Simulation summary

* a single Ag adatom on two layers of pseudomorphic Ag on Ru(0001): r²SCAN+rVV10 (remark: the added element's arrangement is assumed) shortest distance to an Ag atom at the transition state of the lowest-barrier hop 2.71 angstrom, h_TS of the easiest hop (zero at the clean surface's outermost atom) 2.16 angstrom, Bader charge at the transition state of the lowest-barrier hop 0.07 e, unsigned Hirshfeld spin moment of the adatom in the transition state for the easiest hop 0.00 μ_B